{"formula": "SrAl2PtO6", "sg": "R-3", "xc": "r2SCAN meta-GGA", "remark": "doubtful", "me* [m_e]": 2.27}
{"formula": "Cd4SnSe5", "sg": "I4/mmm", "case": "-0.75% uniaxial strain along [110]", "xc": "PET-OMat-S (machine-learned potential)", "mean atomic volume [Å³ per atom]": 24.4}